When La4SnTe2S (space group Imma) is calculated with HSE06 hybrid DFT, the calculated band gap is 0.0 eV.

When Bi3O4F (space group P2/c) is calculated with r2SCAN shifted to the HSE06 gap, the onset of direct absorption at 1 per μm is 3.68 eV, the calculated onset above band gap is 0.33 eV, the onset of direct absorption at 10 per μm is 4.45 eV, the direct absorption at 589 nm is 0.00 per μm and the efficiency of an ideal solar cell 0.5 μm thick by direct absorption is 0.6 %.

We ran r2SCAN+rVV10 on triclinic C7H9CuNO7P2 (space group P-1) and found that its elastic constant (C44) is 11.8 GPa, its elastic constant (C55) is 19.8 GPa, its elastic constant (C66) is 20.3 GPa, its elastic constant (C14) is 5.5 GPa, its elastic constant (C15) is -4.9 GPa and its elastic constant (C16) is 2.1 GPa.

When hexagonal Fe6Ge6Mn (space group P6/mmm) is calculated with r2SCAN meta-GGA, the interband ε2 (0.5 eV) is 57, the interband ε2 (0.75 eV) is 41, the interband ε2 (1 eV) is 43, the interband ε2 (1.25 eV) is 31, the interband ε2 (1.5 eV) is 24 and the interband ε2 (2 eV) is 18.